Calculations on Ga5As3Te3 [Cm] (temperature: 300) with r²SCAN+rVV10 yield a lattice thermal conductivity along c at 300 K by the Boltzmann equation in r2SCAN of 8.63 W/(m K).
With DFT-r2SCAN, we obtain for Be₂ZnSe₃ [Imm2] (temperature: 300) a lattice thermal conductivity along c at 300 K by the Boltzmann equation in r2SCAN of 22.50 W/(m K).
With DFT-r2SCAN, we obtain for ordered MgSe₀.₅S₀.₅ [P4̄m2] (temperature: 300, grain: 1) a lattice thermal conductivity along c at 300 K by the Boltzmann equation in r2SCAN of 17.12 W/(m K).
With DFT-r2SCAN, we obtain for GaMg₂CuS₄ [Pmn2₁] (temperature: 300) a lattice thermal conductivity along c at 300 K by the Boltzmann equation in r2SCAN of 5.83 W/(m K).
With DFT-r2SCAN, we obtain for Ti(CO3)2 [Pa-3] (temperature: 300) a lattice thermal conductivity along c at 300 K by the Boltzmann equation in r2SCAN of 1.35 W/(m K).
With DFT-r2SCAN, we obtain for ordered Mg₀.₇₅Cd₀.₂₅S [Pmn2₁] (temperature: 300) a lattice thermal conductivity along c at 300 K by the Boltzmann equation in r2SCAN of 9.70 W/(m K).
Calculations on BeZnGe₂N₄ [Pc] (temperature: 300) with DFT-r2SCAN yield a lattice thermal conductivity along c at 300 K by the Boltzmann equation in r2SCAN of 46.08 W/(m K).
Calculations on Be₂MgTe₃ [Cc] (temperature: 300) with r²SCAN+rVV10 yield a lattice thermal conductivity along c at 300 K by the Boltzmann equation in r2SCAN of 15.44 W/(m K) and a rise in the lattice thermal conductivity in r2SCAN with dispersion forces at 300 K with one isotope of each element of 13.7 %.
With DFT-r2SCAN, we obtain for BeCu₂GeS₄ [I4̄] (temperature: 300) a lattice thermal conductivity along c at 300 K by the Boltzmann equation in r2SCAN of 8.29 W/(m K).
Calculations on zinc blende CdSe [F4̄3m] (temperature: 300) with r²SCAN+rVV10 yield a lattice thermal conductivity along c at 300 K by the Boltzmann equation in r2SCAN of 7.10 W/(m K). Experiment gives CdSe (hexagonal, P63mc) a thermal conductivity of 6.9 W/(m K) (single crystal, along c).
Calculations on AlInCu₂Te₄ [I4̄2m] (temperature: 300) with r²SCAN+rVV10 yield a lattice thermal conductivity along c at 300 K by the Boltzmann equation in r2SCAN of 7.64 W/(m K).
Calculations on AgCdGaTe3 [I-42d] (temperature: 300) with DFT-r2SCAN yield a lattice thermal conductivity along c at 300 K by the Boltzmann equation in r2SCAN of 1.64 W/(m K).